Calculated properties

compound, space group, system, theory, remark, result
Tb4Rh7As6, Im-3m, -, r2SCAN meta-GGA, -, formation energy -1.11 eV per atom
ZnNi7Al16O32, Cm, -, r2SCAN+U, -, volume 9.4 Å³ per atom
YRu2B2(101) surface, Fddd, -, r2SCAN meta-GGA, "on (101), with the saddle 1.03 eV below the gas", barrier to splitting gaseous H2O in r2SCAN 0.00 eV
Bi3ScO6, R-3, neutral point defect V_{Sc}, r2SCAN meta-GGA, -, change of the net moment by a vacancy 1 μB
K2PbCr2O8, R-3m, -, r2SCAN+rVV10, -, volume 14.7 Å³ per atom
Mg2Al7, P-31m, -, r2SCAN meta-GGA, -, energy of the cheapest swap of two unlike atoms -0.03 eV
LaPt2Zn4(100) surface, P42/mnm, -, r2SCAN meta-GGA, -, work function 2.71 eV
Li4Mo3O8(001) surface, C2, -, r2SCAN+U+rVV10, -, surface energy 0.83 J/m²
BiGeTe3, P-31m, -, HSE06 with spin-orbit coupling, -, calculated band gap 0.08 eV
Hg8Cd3PtTe8S4, Cm, treated as non-magnetic, r2SCAN+rVV10, -, volume 30.1 Å³ per atom
antipovite (Cu5O2(PO4)2), -, (110) facet, r2SCAN+U, -, surface energy 0.66 J/m²
Zn2GaO2N, Cmc21, point defect Na_{i}, a hydrogen-like model (on r2SCAN's band mass), a hydrogen-like estimate, "defect's donor level, below the conduction-band bottom 0.03 eV; defect's deepest level, from the nearer band edge 0.03 eV"